First-principles data

hybrid DFT (HSE06) gives a selenium-on-oxygen substitution in beta-Ga2O3 in C2/m, monoclinic (charge +3, spin 1/2, on the O site with 3 Ga at a mean 1.91 Å, about C1 symmetry) (remark: this charge is never the stable one) an integrated spin density summed over all Ga sites of 0.03 electrons, an integrated spin density summed over all O sites of 0.39 electrons and an integrated spin density summed over all Se sites of 0.58 electrons. hybrid DFT (HSE06) gives a nitrogen antisite on the gallium site in hexagonal GaN (charge -2, spin 1, about C1 symmetry) (remark: the state is in doubt; the ground state is unsure) an integrated spin density summed over all Ga sites of 0.17 electrons and an integrated spin density summed over all N sites of 1.83 electrons.